DFT results

Compound  Symmetry  Case  Functional  Remark  Result
rhombohedral BiAlO3  -  O vacancy defect, in the growth regime where the defect forms most readily  r²SCAN with HSE06 band edges  -  formation energy at the VBM for charge state +2 -2.84 eV; formation energy at the VBM for charge state +1 0.28 eV; formation energy at the VBM for charge state 0 3.11 eV; formation energy at the VBM for charge state -1 7.22 eV; formation energy at the VBM for charge state -2 10.94 eV; formation energy at the VBM for charge state -3 15.27 eV
BaGa2Si2O8  C2/c, No. 15  Si vacancy defect, 8f lattice site located at 0.08, 0.36, 0.52  r²SCAN with HSE06 band edges  further charges may be stable  E(4-/2-) - E_VBM 4.44 eV; E_CBM - E(4-/2-) 1.55 eV